Calculated properties

Within HSE06, a nitrogen–gallium defect pair (N_{O}–Ga_{Zr}) in m-zirconium dioxide (charge +1, spin 1/2, on the O site with 3 Zr at a mean 2.09 Å, about C1 symmetry, nucleus: Ga with 4 O at 1.85 to 2.17 Å and 1 N at 1.93 Å, part of the defect, 1.93 Å from the atom with the most spin) (remark: this charge is never the stable one; the isotropic part lacks core polarization) is found to have a principal value of A(⁶⁹Ga) closest to zero of -110 MHz, an intermediate-magnitude principal value of the ⁶⁹Ga hyperfine tensor of -115 MHz and a gallium-69 hyperfine parameter along the principal axis of strongest coupling of -118 MHz.
Within r2SCAN+rVV10, the reaction Ge-O-H* + AlMe3 → Ge-O-AlMe2* + CH4 (next cycle's ligand exchange; following O-H* + GeCl4 → O-GeCl3* + HCl and then O-GeCl3* + H2O → O-GeCl2(OH)* + HCl and then O-GeCl2(OH)* + H2O → O-GeCl(OH)2* + HCl and then O-GeCl(OH)2* + H2O → O-Ge(OH)3* + HCl; the grafted Ge is bonded to one O of the surface) on α-cristobalite SiO₂(101) at a hydroxyl coverage of 4.9 nm⁻² (one OH per silanol Si) (cell area 1.63 nm²) is found to have a ZPVE correction to ΔE‡ referenced to the adsorbed reactants of -0.08 eV, a ZPE(TS) − ZPE(separated reactants) of -0.01 eV, a zero-point energy correction to the adsorption energy before reaction of 0.07 eV and a zero-point vibrational energy (ZPVE) correction to the energy of reaction, from separated reactants to separated products of 0.05 eV.
the gas-phase ion-pair formation e⁻ + GeH2(NMe2) → GeH2⁻ + NMe2⁺ (rearranged) + e⁻ was studied in B2GP-PLYP-D3(BJ)//ωB97X-D3(BJ) (remark: not checked against measurements), where its thermochemical onset at 0 K equals 6.89 eV.
the reaction Al(Me-amd)Cl* → AlCl* + Me-amd* on Al/Cu-terminated θ-CuAl2(101) (Me-amd: N,N'-dimethylacetamidinate) was studied in r2SCAN+rVV10//rev-vdW-DF2 (remark: this method puts whole depositions too far uphill), where its ΔE_r (each adsorbed species calculated separately) equals 0.45 eV.
Within r2SCAN ΔSCF on r2SCAN+rVV10 geometries, a C atom (bonded to H, 2 C and Co, and to Si of the surface) of intact adsorbed CoCp(CO)2 on clean (010) face of orthorhombic NiSi (Pnma, shortest axis b) (0.89 nm⁻² coverage) (remark: its lab check passed, but had no case like this; the thin slab distorts; the surface is metastable, as it has a lower form; partly dissociated, with a bond stretched by over 18%) is found to have a C 1s binding energy (referenced to the Fermi level, calibrated to one measured line) of 283.93 eV.
A Zn atom (neighbours O at 1.91, 1.97, 2.00 and 2.04 Å; nearest metal Zn at 2.66 Å) in amorphous indium-zinc oxide (1:5 In:Zn) (defect-free, melt-quenched sample 4) was studied in r2SCAN ΔSCF (remark: not checked against measurements; a learned potential made the glass), where its Zn 2p core-level shift (CLS) from the mean Zn binding energy in the pristine film equals -0.10 eV.
Within B3LYP-D4/C-PCM, the first intermediate in the aqueous cleavage of the Si-Si bond of SiF-Si across the dimer of a nine-atom cage cut from Si(100) and capped with H (a cluster model of silicon) by water (3 further explicit waters, in pure water, associative path; at this point: adduct) is found to have an internuclear distance of the scissile Si–Si bond to the leaving group of 2.385 Å, a silicon–oxygen distance in the new bond of 1.736 Å and an angle of the new bond relative to the bond to the leaving group of 126 degrees.
Within r2SCAN on r2SCAN+rVV10 geometries, a C atom (bonded to H and 2 C; C-C 1.38 to 1.41 Å) of intact adsorbed Pt(MeCp)Me3 on bare GaAs(110) (coverage 0.74 per nm²) (remark: partly dissociated, with a bond stretched by over 18%) is found to have a net Bader charge of the carbon atom in the ground state of 0.02 e, a final-state Bader charge of C, including the core-hole charge of -1.24 e and a screening electrons gained by the adsorbate with the core hole (Bader count, which overstates charge transfer) of 0.25.
Within r2SCAN+rVV10//rev-vdW-DF2, the O₂* → 2O* step on Rh(111) precovered with N,N'-dimethylacetamidinate (Me-amd) at 2.5 per nm² (1.57 nm² cell, Me-amd: N,N'-dimethylacetamidinate) (remark: the same calculation in rev-vdW-DF2 missed its lab check on clean surfaces' barriers; any barrier to entering the layer is left out; the slab's lower magnetic state isn't used) is found to have an E_TS − E(gas-phase reactant) of -1.90 eV.
Within r2SCAN, a Ga atom (bonded to 5 O; 3.73 Å from the defect) at interstitial H (charge -1; as a hydroxyl; nearest metals Zn at 2.4 Å, In at 2.7 Å, In at 3.1 Å, Ga at 3.1 Å and Ga at 3.2 Å) in amorphous In-Ga-Zn-O (In:Ga:Zn = 4:1:1) (remark: such values missed their lab check; a learned potential made the glass; it may ionize in a larger cell; metals trap two of the electrons, and in HSE06 such forms are almost never as stable as charge +1; includes a lasting rearrangement of the glass) is found to have a ⁷¹Ga C_Q of -18.1 MHz and an EFG asymmetry parameter η of 0.66.
gaseous WMe4 (name: tetramethyltungsten) was studied in binary-encounter-Bethe (BEB) theory on G0W0 levels//ωB97X-D3(BJ) (remark: not checked against measurements), where its total electron impact ionisation cross-section at 8 eV equals 0.274 Å², its total electron impact ionisation cross-section at 10 eV equals 0.776 Å², its total electron impact ionisation cross-section at 12 eV equals 1.95 Å², its total electron impact ionisation cross-section at 15 eV equals 4.50 Å², its total electron impact ionisation cross-section at 20 eV equals 9.40 Å² and its total electron impact ionisation cross-section at 30 eV equals 15.7 Å².
Within HSE06-D3(BJ)//r2SCAN+rVV10, the reaction H2S(g) → SH* + H* (dissociative adsorption; SH goes to the In atom and H to the As atom) at a threefold atom at the trench's edge and the dimer atom that it bears (bare In and bare As) on clean InAs(001)-β2(2×4) (2.96 nm² cell) (remark: not checked against measurements) is found to have an energy of adsorption before reaction, with negative values for bound states of -0.75 eV and a ΔE_rxn from the separated reactants to the product of -1.02 eV.
The reaction O-H* + (O)2GaMe* → (O)3Ga* + CH4 (later ligand exchange; following O-H* + GaMe3 → O-GaMe2* + CH4 and then O-H* + O-GaMe2* → (O)2GaMe* + CH4; the grafted Ga is bonded to two O and one OH of the surface) on α-Al₂O₃(0001) bearing 15.3 bridging OH per nm² (hydroxylated) (cell area 1.37 nm²) was studied in HSE06-D3(BJ)//r2SCAN+rVV10 (remark: not checked against measurements), where its energy of reaction including desorption of the gaseous product equals 0.55 eV, its ΔE to the adsorbed products (before desorption) equals 0.36 eV and its ΔE_des (gaseous product) equals 0.20 eV.
Within r2SCAN+rVV10 with HSE06 band edges, substitutional calcium on the lead site in rock-salt lead selenide in No. 225 (using elemental reference phases for the atomic chemical potentials) (remark: not checked against measurements) is found to have an E_form (E_F at midgap) of -3.19 eV and a defect charge state q (E_F at midgap) of 0.00 e.
Within r2SCAN on HSE06 geometries, Ca on Sn's site in rutile SnO2 in P42/mnm (charge 0, spin 1, about C2v symmetry, nucleus: Sn with 6 O at 2.06 to 2.07 Å, 3.63 Å from the atom with the most spin, mean of 2 alike) (remark: the isotropic part lacks core polarization) is found to have an isotropic component of the tin-119 hyperfine tensor of 11.0 MHz and an A_dip(¹¹⁹Sn) (A∥ = A_iso + 2A_dip) of -0.23 MHz.
Be on In's site next to Si on In's site in zinc-blende InP in F-43m (charge 0, atom: P with 1 Si at 2.31 Å, 1 Be at 2.37 Å and 2 In at 2.62 Å, 2.3 Å from the defect) was studied in r2SCAN ΔSCF (remark: such values missed their lab check, which had only other elements; one k-point can split like atoms by about 0.3 eV), where its P 2p BE shift vs. pristine crystal equals 0.34 eV, its initial-state component of the phosphorus 2p XPS chemical shift, referenced to the defect-free host equals 0.27 eV and its final-state relaxation contribution to the P 2p BE shift from the perfect-lattice value equals 0.07 eV.
Within r2SCAN+rVV10, the band of the antisymmetric Mo-O stretch of O bonded to Mo and Ru (one mode per cell) at the reacting site before the step MoO2Cl* → MoO2* + Cl* (earlier: MoO2Cl2 dissociates at its bond to Cl) on uncovered (0001) face of ruthenium (1.0 nm² surface cell) (remark: not checked against measurements) is found to have an I_IR per cell (E ⊥ surface) of 0.0 km/mol.
A metal with a share of the trapped electrons at an O vacancy (charge 0) in amorphous In-Ga-Zn-O (In:Ga:Zn = 2:3:1) was studied in LAK ΔSCF on r2SCAN geometries (remark: not checked against measurements; a learned potential made the glass; some sites may ionize in a larger cell; some sites include a lasting rearrangement of the glass), where its In 3d XPS binding-energy shift from the element's average in the defect-free film (mean over 26 In-occupied sites) equals -0.40 eV, its minimum In 3d core-level binding-energy shift over 26 In sites (relative to the In mean in the defect-free film) equals -1.16 eV, its In 3d core-level shift (CLS) from the mean In 3d BE of the defect-free film, maximum across the 26 sites that are In equals 0.12 eV, its 1-standard-deviation spread of the In 3d XPS chemical shift over the 26 sites at which that atom is indium equals 0.29 eV, its site-averaged In 3d CLS in 3-fold oxygen coordination (8 sites, site BE minus mean In BE in the defect-free film) equals -0.46 eV and its site-averaged In 3d CLS in 4-fold oxygen coordination (13 sites, site BE minus mean In BE in the defect-free film) equals -0.36 eV.
gaseous V(O)Me2 (name: dimethyloxovanadium) was studied in binary-encounter-Bethe (BEB) theory on G0W0 levels//ωB97X-D3(BJ) (remark: not checked against measurements), where its total electron impact ionisation cross-section at 10 eV equals 0.0538 Å², its total electron impact ionisation cross-section at 12 eV equals 0.495 Å², its total electron impact ionisation cross-section at 15 eV equals 1.82 Å², its total electron impact ionisation cross-section at 20 eV equals 4.58 Å², its total electron impact ionisation cross-section at 30 eV equals 8.34 Å² and its total electron impact ionisation cross-section at 50 eV equals 11.4 Å².
the first transition state in the aqueous oxidation of the Ge-H bond of Ge(SiH3)(OH)2-H (a cluster model of SiGe) by H2O2 (3 further explicit waters, etchant at 1 mol/L, multistep oxidation; at this point: Ge-O forms and 2 H transfers) was studied in B3LYP-D4/C-PCM, where its r(Ge–H_leaving) equals 1.538 Å, its abs(ν_imag) equals 736 cm-1, its length of the forming Ge–O bond equals 2.133 Å and its entering group–reaction centre–leaving group angle equals 80 degrees.
Within transition-state theory on RPBE//r2SCAN+rVV10, the etch step *Zr + *NH2 + HF(g) → *Zr-F + NH3(g) (HF turning NH2 into NH3; once the site has reacted with 2 HF) on clean ZrN(100) surface (1.36 nm² supercell) (remark: not checked against measurements) is found to have a log10 of the rate coefficient in s⁻¹ for crossing the activation barrier from the adsorbed state, 25 °C of 9.0, a log10 of the rate coefficient in s⁻¹ for crossing the activation barrier from the adsorbed state, 250 °C of 11.0 and a log10 of the rate coefficient in s⁻¹ for crossing the activation barrier from the adsorbed state, 600 °C of 12.1.
Cobalt diffusing by the vacancy mechanism in cubic nickel disilicide (NiSi₂) in No. 225 (starting from Co_Si + V_Si, lowest-energy pair with Co moved to the Ni site) was studied in PBEsol on r2SCAN geometries (remark: not checked against measurements; an upper bound; activation energies built on it missed their lab check), where its migration energy for three-dimensional diffusion equals 2.25 eV and its highest saddle-point energy for solute jumps, relative to the most stable solute–vacancy pair equals 1.56 eV.
Pt(PF₃) on PtSi(011) (axes b < a < c), Si termination, precovered with 12.7 Pt per nm² (supercell area of 1.58 nm²) was studied in RPBE//rev-vdW-DF2 (remark: the same calculation in rev-vdW-DF2 missed its lab check on clean surfaces; the surface itself rearranges; the layer rearranges into a lower form than its reference; an adsorbed state may be short-lived; the layer is metastable), where its ΔE_form (ref. Pt(s), HF(g), PH₃(g), H₂(g)) equals -2.22 eV and its coverage-induced change in adsorption energy from the clean surface (positive if weaker) equals 0.17 eV.
Within PBEsol, structurally amorphous Ni₃Si (MQ structure, ferromagnetic initial magnetization) (remark: one sample is partly crystalline; a learned potential made the glass) is found to have a mass-to-volume ratio m/V of 7.87 g/cm3 and a volume change from the Pm-3m crystal with as many atoms (uncertain by 0.5 points or more) of 4.1 %.
GaAlAs2 (P-4m2) with O on 3.12% of the As sites (6.8×10²⁰ cm⁻³) (ordered alloy, periodic array of neutral dopants, at the undoped r2SCAN lattice, site symmetry m, no spin-orbit coupling) was studied in TASK on r2SCAN geometries (remark: not checked against measurements; another form is close in energy, and other methods may prefer it), where its shift on doping of the fourth-lowest level into which the conduction band edge splits (majority spin) equals 0.152 eV and its spectral weight of the fourth-lowest level into which the conduction band edge splits (majority spin) equals 18 %.
Within ωB97X-D3(BJ), gaseous TaH2(CH3S)Cp2 is found to have a dipole moment of 4.84 D.
Within r2SCAN+rVV10//rev-vdW-DF2, the reaction RuCp2* → Ru(cyclo[CCHCHCHCH])(Cp)* + H* on Al-terminated RuAl(100) precovered with 16.1 H per nm² (supercell area of 1.61 nm²) (remark: the same calculation in rev-vdW-DF2 missed its lab check on clean surfaces' barriers; the barrier may be too high, as the path starts above the reactants' lowest state; the barrier may be too low, as DFT didn't follow the whole path; any barrier to entering the layer is left out) is found to have an E_TS − E(gas-phase reactant) of -0.94 eV.
the surface formed by adsorbing HF on bare rutile GeO₂(110) at an areal density of 2.8 nm⁻² (1.07 nm² supercell) was studied in r2SCAN+rVV10 (remark: sensitive to the slab's thickness), where its valence band maximum of the slab's upper half relative to vacuum equals -8.25 eV and its conduction band edge of the slab's upper half on the absolute (vacuum) scale equals -5.01 eV.
Within DD-PBE0 on HSE06 geometries, substitutional sulfur on the oxygen site in magnesium oxide (MgO) (charge +3, spin 1/2, about C1 symmetry, nucleus: S with 1 O at 1.69 Å and 6 Mg at 2.20 to 2.74 Å, part of the defect and with the most spin) (remark: this charge is never the stable one; the isotropic part lacks core polarization) is found to have an isotropic ³³S hyperfine constant of 34.8 MHz and an anisotropic ³³S hyperfine parameter b (A∥ = a + 2b) of 49.4 MHz.
A Cl atom (bonded to Hf, and to La of the surface) of intact adsorbed HfCl4 on hydroxylated (0001) slab of hexagonal La₂O₃ (OH coverage: 10.0 nm⁻²) (0.83 nm⁻² coverage) was studied in r2SCAN ΔSCF on r2SCAN+rVV10 geometries (remark: not checked against measurements; one of several forms of this termination; the surface is metastable, as it has a lower form; a bond of the surface opens; a little less sure, as it converged slowly), where its Cl 2p3/2 binding energy minus that of Cl bonded to Hf in gaseous HfCl₄ equals -3.73 eV and its screening contribution to the Cl 2p3/2 binding energy shift with respect to Cl bound to Hf in gaseous HfCl₄ equals -1.18 eV.
Au at an Nb site in a-NbN (mean value over the sites sampled) was studied in RPBE on r2SCAN geometries (remark: not checked against measurements; a learned potential made the glass; some hops differ from the host atom's; only 1 site gave a value; sites were chosen for an easy hop of the host's atom), where its attractive interaction energy with a neighbouring Nb vacancy (negative if repulsive) equals -0.01 eV and its difference in vacancy-mediated diffusion activation energy from Nb self-diffusion, taken as barrier difference less vacancy binding energy equals -2.03 eV.
Substitutional nitrogen on the oxygen site in zinc oxide (ZnO) (charge state +1, 2 unpaired electrons, free-carrier scattering neglected, defect concentration 1 × 10²⁰ cm⁻³, directionally averaged) was studied in HSE06 (partly with r2SCAN force constants) + T-matrix and Boltzmann transport (remark: the same calculation in r2SCAN missed its lab check on dopants that give free carriers; the defect's scattering is probably a little low; leaves out scattering by the defect's spin or reorientation; from a small supercell, whose images affect the defect strongly), where its κ_L (300 K, boundary MFP 20 nm) equals 8.68 W/m-K, its κ_L (300 K, boundary MFP 100 nm) equals 14.0 W/m-K and its κ_L (300 K, boundary MFP 1000 nm) equals 18.8 W/m-K.